Calculated properties

We ran r2SCAN meta-GGA on a neutral vacant Mg site (VMg) (site 2 of 3) in Mg3Cd3Zn2O8 in #38 (32-atom cell) (remark: doubtful) and found that its net spin magnetic moment per cell is 1.92 μ_B and its maximum local spin moment is 0.247 μ_B. When CaLa2Ir in R-3m is calculated with PET-OMAD-S (machine-learned potential), the lowest zone-center optical phonon frequency (negative if imaginary) is 44.52 cm-1. We ran DFT (PBEsol) on the LiYF4(001) surface in #88 (5.3 Å film) and found that its surface energy is 0.69 J m-2. When the Mn2Hg5(100) surface in #127 (9.7 Å film) is calculated with DFT-LDA, the N(E) within ~0.2 eV of E_F is 0.639 states/eV per atom, the spin polarisation of the electronic states near the Fermi level is -61.43 % and the maximum local spin moment is 4.026 μ_B. When the LaYAuZn(110) surface in #99 (7.7 Å film) is calculated with r²SCAN+SOC (remark: doubtful), the N(E) within ~0.2 eV of E_F is 0.800 states/eV per atom. We ran optB86b-vdW on the (100) surface of LaNiCuAl2 in P4/nmm (4.2 Å film) (remark: doubtful: it includes the strain energy of another functional's geometry) and found that its surface energy is 1.42 J m-2. We ran r2SCAN meta-GGA on the Hf2Au8Zn(001) surface in #71 (6.3 Å film) and found that its surface energy is 1.37 J m-2. We ran r²SCAN+D3(BJ)-ATM on the Pd2CuAl(100) surface in #139 (10.0 Å film) and found that its surface energy is 1.96 J m-2.